Computed values

| compound | symmetry | functional | calculated bandgap energy [eV] |
|---|---|---|---|
| monoclinic FeMnS3 | P2_1/m, #11 | HSE | 0.00 |
| orthorhombic MgO3V | Cmcm, #63 | MS1 | 2.23 |